First-principles data

DFT-PBEsol predicts that neutral antisite gold on the silver sublattice (AuAg) in Au-Ag compound Au3Ag (space group Pmm2) (supercell of 32 atoms) has an electronic density of states near the Fermi level (within about 0.4 eV) of 0.279 states/eV per atom.

DFT-PBEsol gives the (111) surface of Pd6BBi2 (space group Fm-3m) (14.5 Å film) an E_surf of 0.91 J/m2.

DD-RSH-CAM predicts that Cu substituting for Mg in Mg2SnGeN4 (space group Pmn21) (1 in 8) (remark: doubtful) has a calculated maximum bandgap in the neighbourhood of the Fermi energy of 3.216 eV.

r2SCAN+rVV10 predicts that a two-dimensional (2D) nanosheet of Pt3 S5 Se1 (space group Cm) (2L) (remark: doubtful) has an average electron effective mass of 0.38 m_e.

SCAN gives a neutral Ge-on-Sn antisite in HfSn2GeO8 (space group Immm) (24-atom cell, from the pure elements) (remark: doubtful: it includes the strain energy of another functional's geometry) a defect formation energy of 0.59 eV.

hybrid DFT (HSE06) predicts that a neutral O interstitial in HfNb2B4 (space group Immm) (35-atom cell) has an electronic density of states near the Fermi level (within about 0.4 eV) of 0.155 states/eV per atom.

DFT (LDA) predicts that RbCuCl3 (rubidium copper chloride) (space group C2/c) (remark: doubtful: the moment doesn't fit the electron count, so bands are partly filled on this k-mesh) has a calculated maximum bandgap in the neighbourhood of the Fermi energy of 3.558 eV and a calculated HOMO-LUMO energy gap ΔE_HL of 0.000 eV.

DFT (r2SCAN) gives the Pd-Cu-Ni-In compound Pd4CuNiIn6 (space group I4/mmm) a ΔH_f of -0.39 eV/atom.